- MgHOF in Pnma, P incorporated on the O sublattice, 1/8 substitution: HSE06+SOC calculated largest energy gap near the Fermi level 1.789 eV, calculated occupied-unoccupied gap 1.789 eV, total spin magnetic moment of the cell 1 μB, largest atomic spin magnetic moment 0.380 μB, largest magnitude of the atomic orbital moment μ_L 0.007 μB
- Ti₃GeC(110) surface in Cmcm, 9.1-Å-thick slab: SevenNet-l3i5 (machine-learned potential) surface formation energy 1.98 J/m2
- CoCu2Al4 in R-3m, neutral Al vacancy (next to 6 Al, 3 Co and 3 Cu), 28-atom cell, from the pure elements: PET-OMat-S (machine-learned potential) formation enthalpy 1.74 eV
- strontium tellurate (SrTeO₄) in C2/c, neutral O vacancy (next to 1 Te), 24-atom supercell, referenced to the pure elements: SevenNet-0 (machine-learned potential) formation enthalpy 1.44 eV
- ScGa₂AlN₄ in Ama2: DFT-HSE06 strong-absorption onset (α = 10 μm⁻¹) 5.094 eV, reflectivity R(λ = 589 nm) 14.70 %, real part of the complex refractive index at 589 nm 2.244, k at 589 nm 0.000, real part of the complex refractive index at 193 nm 3.056, k at 193 nm 0.893
- Hf₆MoAl(100) surface in I4/mmm, 11.3-Å-thick slab: MACE-MPA-0 (machine-learned potential) surface formation energy 1.75 J/m2
- Cs₄BiSbO₅ in Cm: DFT-HSE06 (remark: doubtful: two programs disagree under PBEsol) effective mass of electrons 1.28 m0
- ThZrTiO₆ in Cm, neutral Th vacancy, 36-atom supercell: r2SCAN+D3(BJ)-ATM total spin magnetic moment of the cell 4 μB, largest atomic spin magnetic moment 0.647 μB
- Ce₂Ni₂Sn(001) surface in Immm, 7.7-Å-thick slab: PBEsol+SOC net magnetic moment μ 0.25 μ_B/atom
- NiBiTe in Pmn2₁: rVV10 (remark: doubtful: it includes the strain energy of another functional's geometry) heat of formation -0.11 eV atom⁻¹
- La₃As₂S(112̄0) surface in P3̄m1, 12.8-Å-thick slab: DFT-r2SCAN calculated band gap 0.00 eV
- CaZr₄Zn₅(110) surface in P4/mmm, 4.7-Å-thick slab: vdW-DF-C09 (remark: doubtful: it includes the strain energy of another functional's geometry) surface formation energy 1.91 J/m2